{"compound": "ScCuO3", "space_group": "R-3c", "method": "DFT (PBEsol)", "V/N [Å3/atom]": 9.8}
{"compound": "C2I4O2Pt2", "space_group": "C2/c", "system": "(010) biaxial strain, ε = -0.8%", "method": "r2SCAN+D3(BJ)", "V/N [Å3/atom]": 28.7}
{"compound": "VNi3Se4", "space_group": "P-42m", "method": "DFT (r2SCAN)", "cell parameter a [angstrom]": 5.311, "c [angstrom]": 5.434, "crystallographic density Dx [g/cm³]": 5.882, "mean nearest-neighbor separation [angstrom]": 2.341, "minimum first-shell coordination distance d_min of Se [angstrom]": 2.335, "first-shell Se bond distance (max.) [angstrom]": 2.375}
{"compound": "ZrCo4Al5", "space_group": "P4/mmm", "method": "LAK", "density of electronic states g(E) within roughly 0.2 eV on either side of the Fermi level [states/eV per atom]": 0.340}
{"compound": "Hf2CSe", "space_group": "P63/mmc", "method": "DFT (PBEsol)", "bulk modulus B [GPa]": 178}
{"compound": "C26H16Se2", "space_group": "P21/c", "method": "MS0", "directionally averaged hole effective mass (harmonic mean) [m_e]": 2.495}
{"compound": "W3Se3S2Te", "space_group": "Cm", "method": "DFT-LDA", "directionally averaged hole effective mass (harmonic mean) [m_e]": 0.832}
{"compound": "ordered Ga0.6Al0.4P0.4Sb0.6", "space_group": "I-4m2", "method": "rMS-RPBEl", "calculated Eg (direct) [eV]": 0.447}